{"formula": "RuIr3", "sg": "P4/mmm, #123", "case": "V_Ru^{0} center, 32-atom host supercell", "xc": "r2SCAN meta-GGA", "density of states N(E) averaged over approximately E_F ± 0.4 eV [states/eV per atom]": 0.929}
{"formula": "In4Se3S2", "sg": "C2/m, #12", "xc": "HSE06 hybrid DFT", "density of states N(E) averaged over approximately E_F ± 0.4 eV [states/eV per atom]": 0.207}
{"formula": "ZrTi2Pd5", "sg": "Imm2, #44", "xc": "r2SCAN meta-GGA", "calculated band gap [eV]": 0.00}
{"formula": "RuIr", "sg": "Pmma", "case": "(001) surface, 18.8 Å film", "xc": "r2SCAN meta-GGA", "specific surface energy [J/m²]": 2.97}
{"formula": "NbNiSn", "sg": "F-43m", "case": "(110) surface, 10.5 Å film", "xc": "optB86b-vdW", "calculated band gap [eV]": 0.00}
{"formula": "BaIrAs2", "sg": "Cmcm, #63", "xc": "DFT (PBEsol)", "E_f [eV/atom]": -0.75}
{"formula": "Pt2Te3", "sg": "R-3m, #166", "case": "Sb_Pt center (next to 3 Pt and 3 Te), 1 out of 16", "xc": "mBEEF", "remark": "doubtful: it includes the strain energy of another functional's geometry", "substitutional energy [eV]": 1.47}
{"formula": "Zn3S2Se", "sg": "P31m, #157", "xc": "HSE06 hybrid DFT", "calculated minimum direct band gap [eV]": 2.880}
{"formula": "V2W3CN4", "sg": "P3m1, #156", "case": "v_N^{0} center (site 3 of 4), pure-element reservoirs, 40-atom supercell", "xc": "BEEF-vdW", "remark": "doubtful: it includes the strain energy of another functional's geometry", "ΔE_f [eV]": -0.10}
{"formula": "(11-20) MgInVCl6 surface", "sg": "P312, #149", "case": "9.5 Å thick layer", "xc": "optB88-vdW", "remark": "doubtful: it includes the strain energy of another functional's geometry", "specific surface energy [J/m²]": 0.35}
{"formula": "ZrPt2S2Se4", "sg": "P3m1, #156", "xc": "rVV10", "C33 [GPa]": 40.06, "C44 [GPa]": 17.61, "isotropic Poisson ratio (VRH)": 0.247}
{"formula": "Ca2GaGeAs", "sg": "P2_1/m, #11", "xc": "PET-OMAD-S (machine-learned potential)", "lowest zone-centre optic mode frequency (negative when imaginary) [1/cm]": 49.89}